Simulation summary

LAK on r2SCAN geometries gives an In atom (bonded to 4 O at 2.03 to 2.08 Å) in underdense amorphous InGaZnO4 of density 5.53 g/cm³ (defect-free, melt-quenched sample 6) (remark: such values missed their lab check, which had only other elements; a learned potential made the glass) a ¹¹⁵In quadrupole coupling C_Q (eQV_zz/h) of -184 MHz.